[DFT-LDA] Al3PAs2 [P3m1]: directionally averaged hole effective mass (harmonic mean) = 0.307 m_0, G_VRH = 42.79 GPa, Young's modulus (Voigt–Reuss–Hill average) = 108.9 GPa, C11 = 145.3 GPa, C12 = 51.49 GPa
[GFN1-xTB (tight binding)] Si₅C₃Ge₂ [I4̄m2]: atomic volume = 15.1 Å3/atom
[HSE06 hybrid DFT] CdZnSeTe [R3m]: theoretical minimum direct band gap = 1.684 eV
[DFT (PBEsol)] Ni₂AsSb [P6̄m2], uniaxial strain ε = +1.5% along [112̄0]: electronic density of states near the Fermi level (within about 0.2 eV) = 0.546 states/eV per atom, mean Fermi velocity ⟨vF⟩ = 5.679 10⁵ m/s, strain energy Es = 1.458 meV atom⁻¹, σ (uniaxial, tension positive) = 1.892 GPa
[DFT-LDA] Al₃TeSeS, ultrathin sheet: conduction band minimum below the vacuum level = 4.10 eV
[DFT (PBE)] Ta₂W₂Mo [I4mm], +2% biaxial strain parallel to (001): out-of-plane strain ε⊥ for the (001) orientation = -1.523 %
[WC] cubic antiperovskite Sr₃SnO: B0 = 51 GPa
[GLLB-SC] double perovskite Sr₂GaTaO₆ [Fm3̄m]: theoretical minimum direct band gap = 6.626 eV
[r²SCAN+rVV10] Pd3Au3Sn2 [R-3m]: electronic density of states near the Fermi level (within about 0.2 eV) = 0.341 states/eV per atom
[DFT (PBE)] WMoS₄, ultrathin sheet: conduction band minimum below the vacuum level = 4.15 eV
[MACE-MPA-0 (machine-learned potential)] Na2BiSbO6 [R3]: B0 = 69 GPa
[r²SCAN+D3(BJ)] SnSSe [C2/m] (remark: doubtful): CBM effective mass = 0.52 m_0